Within r2SCAN+rVV10, the reaction NH3(g) + H* → NH2* + H2(g) (exchange with a surface group; the molecule's H atom bonds to the surface group's H atom, and the rest of the molecule stays on the surface) at a surface Al atom on H-passivated AlN(0001) (H on 3 of every 4 surface atoms, 1.00 nm² slab cell) is found to have a Bader charge of the reacting Al atom at the transition state of 2.49 e and a Bader charge of the reacting N atom at the transition state of -1.56 e.

Within ωB97M-V without VV10//ωB97X-D3(BJ), gaseous BMe2(NEt2) (name: (diethylamino)dimethylborane) is found to have a dipole moment of 1.35 D.

a parallel heterobilayer of SnSe₂ on GaSe with AbbA BcA stacking (stacking listed bottom to top, anions in uppercase, layers strained to a common in-plane lattice constant) was studied in LDA (remark: not checked against measurements), where its valence band maximum relative to the vacuum above equals -5.867 eV and its conduction band minimum relative to the vacuum above equals -5.374 eV.

Within RPBE//r2SCAN+rVV10, the reaction Al(hfac)2* + F* → Al vacancy + AlF(hfac)2(g) at a top Al atom (originally bonded to 3 O and 3 F) on fluorinated (0001)-oriented alpha-phase Al₂O₃, fluorine areal density 15.3×10¹⁴ cm⁻² (in-plane supercell area: 1.37 nm2) (remark: not checked against measurements) is found to have a desorption energy of the etch product of -0.44 eV.

gaseous CH3CHF (name: 1-fluoroethyl radical) was studied in PBE0-D3(BJ)//ωB97X-D3(BJ) (remark: not checked against measurements), where its vertical ionization energy equals 8.62 eV and its anion vertical detachment energy equals 0.71 eV.

Within transition-state theory on r2SCAN+rVV10, MoOCl4 adsorbed on a full inhibitor layer of bis(dimethylamino)dimethylsilane (bound by SiMe2(NMe2)2 → SiC4H12N* + C2H6N*; 1.3 per nm²), less one molecule per cell, on W (110), bare (1.48 nm² slab cell, gas phase at 10 Pa) (remark: not checked against measurements; with estimated vibrations) is found to have a log10 of the equilibrium fractional coverage by the intact molecule, ignoring reactions (400 °C) of 0.0.

Within HSE06 on r2SCAN geometries, SiGe:Sb (F-43m, N_Sb = 3.7×10²⁰ cm⁻³, 1.56% of Ge sites) (ordered-alloy model without spin-orbit coupling, periodic arrangement of neutral dopant atoms, undoped bulk r2SCAN cell dimensions) (remark: not checked against measurements) is found to have a number of free electrons per dopant of 1 and a theoretical band gap of the undoped host of 1.092 eV.

gaseous Al(tBu)3 (name: tris(tert-butyl)aluminium) was studied in binary-encounter-Bethe (BEB) theory on Hartree-Fock orbitals with an ωB97M-V threshold (remark: not checked against measurements), where its total electron-impact ionization cross section at 70 eV equals 35.6 Å², its total electron-impact ionization cross section at 100 eV equals 34.4 Å², its total electron-impact ionization cross section at 200 eV equals 27.0 Å², its total electron-impact ionization cross section at 500 eV equals 15.6 Å² and its total electron-impact ionization cross section at 1000 eV equals 9.43 Å².

Ruddlesden-Popper Sr₂TiO₄ with 1 La_Sr + 1 Al_Ti in a supercell of 4 formula units (lowest arrangement found, stress-free, space group Pmm2, the ideal Ruddlesden-Popper cell's axes a ≤ b) was studied in PBEsol on r2SCAN+rVV10 geometries (remark: not checked against measurements), where its mean Born effective charge of Sr along a equals 2.39 e, its mean Born effective charge of Sr along b equals 2.39 e, its mean Born effective charge of Sr along c equals 2.68 e, its mean Born effective charge of La along a equals 3.97 e, its mean Born effective charge of La along b equals 3.97 e and its mean Born effective charge of La along c equals 4.48 e.

The reaction Si-C + H2 → Si-H + H-C of one molecule with one Si-C bond in a-SiOCN (11 at.% H, Si₄₀O₄₀N₁₈C₁₀H₁₄ supercell) (at a single typical bond 1.84 Å long, where the attacked Si has 1 Si–O, 2 Si–N and 1 Si–C bonds and the leaving C has 2 C–H and 2 C–Si bonds, the reacting one at 106°, 113° and 114° to the others) was studied in rev-vdW-DF2 on r2SCAN+rVV10 geometries (remark: not checked against measurements; the glass is a bond-switching model), where its energy of the molecule beside the bond before it reacts (relative to the free gas and the empty glass) equals -0.15 eV.

Within HSE, Cr on Si's site in α-quartz SiO2 (space group P3221) (in its lowest form at each charge) (remark: the supercell may bias an open shell's anisotropy; not checked against measurements) is found to have a change in formation energy at a hydrostatic volume change of -1.5% (charge -1, Fermi level at the valence band top) of 52 meV, a change in formation energy at a hydrostatic volume change of +1.5% (charge -1, Fermi level at the valence band top) of -53 meV, a change in formation energy at -2% biaxial strain in the (001) plane (charge -1, Fermi level at the valence band top) of 163 meV, a change in formation energy at +2% biaxial strain in the (001) plane (charge -1, Fermi level at the valence band top) of -184 meV, a change in formation energy at -1% strain under uniaxial stress along [100] in the most favourable orientation (charge -1, Fermi level at the valence band top) of 7 meV and a change in formation energy at +1% strain under uniaxial stress along [100] in the most favourable orientation (charge -1, Fermi level at the valence band top) of -74 meV.

Within HSE, a Si dangling bond (backed by two Si and one O) near the interface of SiO2 on Si(001) (model 3) (d_int = 0.8 Å (in Si, from interface #2)) (remark: one site in one model; shallow levels aren't counted) is found to have a stable charge with the Fermi level at the VBM of Si of 1 e and a stable charge with the Fermi level at the CBM of Si of 0.00 e.

Within RPBE, NiAl (CsCl prototype), Σ5 (310)[001] symmetric tilt GB, Cu on Ni site (1 solute atom per 0.78 nm²) (remark: not checked against measurements) is found to have a Rice-Wang change in the work of separation per solute atom (negative if embrittling) (solute at its most stable site on either fracture surface) of -0.47 eV.

Within LAK on r2SCAN geometries, an O atom (neighbours Ga at 1.86 Å (which has 4 O), Zn at 1.92 Å (4 O), In at 2.22 Å (4 O); 2.57 Å from the defect) at an O vacancy holding one H (charge 0; as H on metal; the missing O was bonded to 2 In and 2 Zn; nearest metals Zn at 1.7 Å, Zn at 1.7 Å, In at 2.7 Å, Ga at 3.0 Å and In at 3.2 Å) in amorphous InGaZnO4 (cooled at 270 K/ps) (remark: a learned potential made the glass; the structure isn't a minimum in HSE06; it may ionize in a larger cell; this form is never the stable one in HSE06) is found to have a net s spin on the atom (in its PAW sphere) of 0.007 electrons and a net p spin on the atom (in its PAW sphere) of 0.069 electrons.

Within r²SCAN, an In atom (bonded to 5 O and 1 H; to 6 O without the defect; 2.21 Å from the defect) at an O vacancy holding two H (charge +2; as one H on metal and a hydroxyl; the missing O was bonded to 2 In and 2 Zn; nearest metals Zn at 1.9 Å, In at 2.0 Å, In at 2.3 Å, Zn at 3.0 Å and Zn at 3.5 Å) in amorphous indium zinc oxide with an atomic In:Zn ratio of 1:2 (remark: such values missed their lab check, which had only other elements; a learned potential made the glass) is found to have a quadrupole coupling C_Q of ¹¹⁵In of 129 MHz and a field-gradient asymmetry η of 0.49.

Within a collision-limit estimate on CCSD(T)//PBE0-D3(BJ), the gas-phase reaction As(OH)3 → As(OH)2 + OH (remark: not checked against measurements) is found to have a log10 of an upper bound on the high-pressure rate constant in s⁻¹ (200 °C) of -23.6, a log10 of an upper bound on the high-pressure rate constant in s⁻¹ (300 °C) of -16.3 and a log10 of an upper bound on the high-pressure rate constant in s⁻¹ (400 °C) of -11.2.